At the DFT (r2SCAN) level, an H atom (of a hydroxyl; nearest O at 1.026 and 1.47 Å; its O has Ga at 1.96 Å (which has 5 O), In at 2.40 Å (6 O), In at 2.53 Å (4 O), In at 2.57 Å (6 O)) at interstitial H (charge -1; as a hydroxyl; nearest metals In at 2.3 Å, Ga at 2.5 Å, In at 2.5 Å, Ga at 2.8 Å and Zn at 3.0 Å) in amorphous InGaZnO4 (cooled at 3 K/ps) (remark: such values missed their lab check, which had only other elements; a learned potential made the glass; metals trap two of the electrons, and in HSE06 such forms are almost never as stable as charge +1) shows a ²H QCC (C_Q) of 0.136 MHz and an EFG asymmetry parameter η of 0.12.
At the RPBE//rev-vdW-DF2 level, the reaction Ni(CO)$_{4}$(gas) + 2 SiH$_{2}$I$_{2}$(gas) ⟶ NiSi$_{2}$(solid) + 4 CO(gas) + 2 H$_{2}$(gas) + 2 I2(gas) (remark: this method missed its lab check, putting depositions too far uphill) shows a ΔE$_{elec}$ of reaction of 4.29 eV, a Gibbs free energy change at 200 °C for gaseous reactants and products each at 1 bar of 1.15 eV, a Gibbs free energy change at 300 °C for gaseous reactants and products each at 1 bar of 0.55 eV and a Gibbs free energy change at 400 °C for gaseous reactants and products each at 1 bar of -0.04 eV.
At the r²SCAN+rVV10 level, the SiF$_{4}$ adsorption complex on clean Co(0001) (coverage 1.19 per nm², intact) shows an energy cost of deforming the surface to its adsorbed geometry of 0.00 eV, a distortion energy of the adsorbate, E$_{dist}$,ads of 0.00 eV, an adsorbate-surface interaction energy E$_{int}$ at the adsorbed geometry of -0.31 eV, a nonlocal vdW term of the adsorption energy of -0.22 eV, a ΔZPVE upon adsorption of 0.01 eV and an ω$_{max}$ of the adsorbate (harmonic) of 1021 1/cm.
According to HISS, a Si dangling bond (backed by three C) near the interface of SiO2 on 4H-SiC(11-20) (0.8 Å into the 4H-SiC from interface 2, total charge +1, reaction: Si-H + H in a bond of the channel → bare Si + H2) (remark: one path at one site in one model; an end point may not be fully relaxed; the same calculation in HSE06 missed its lab check) has an energy of the final state relative to the neutral dangling bond alone, H2 in the gas and a hole at the valence edge of 4H-SiC of -1.49 eV.
At the transition-state theory with Eckart tunneling on CCSD(T)//ωB97X-D3(BJ) level, the abstraction Zn(C$_{2}$H$_{5}$)$_{2}$(g) + CH$_{3}$(g) → Zn(CH$_{3}$CH)(C$_{2}$H$_{5}$)(g) + CH$_{4}$(g) (remark: this method's rates of abstraction were about tenfold off measurements; its basis overbinds saddles with such heavy atoms, so the barrier is probably too low) shows a log₁₀ of the second-order rate constant (cm³ molecule⁻¹ s⁻¹) in the infinite-pressure limit at 100 °C of -18.2, a log₁₀ of the second-order rate constant (cm³ molecule⁻¹ s⁻¹) in the infinite-pressure limit at 200 °C of -17.1, a log₁₀ of the second-order rate constant (cm³ molecule⁻¹ s⁻¹) in the infinite-pressure limit at 300 °C of -16.4 and a log₁₀ of the second-order rate constant (cm³ molecule⁻¹ s⁻¹) in the infinite-pressure limit at 400 °C of -15.8.
At the DFT (r2SCAN) level, a C substitutional on Ga (C$_\text{Ga}$) in 3C-GaP shows a C–P nearest-neighbour bond length for charge -2 of 1.81 Å and a C dopant offset from the lattice site at q = -2 of 0.88 Å.
According to r²SCAN-D4//PBE0-D3(BJ), the gas-phase reaction TeHI → Te + HI (remark: not checked against measurements; the products need a change of spin) has a ΔH‡ (298 K), one step of 152.8 kJ/mol.
At the ωB97X-D3(BJ) level, gaseous Nb(CH3CH(CH3)O)F4 shows a μ$_{tot}$ of 4.71 D.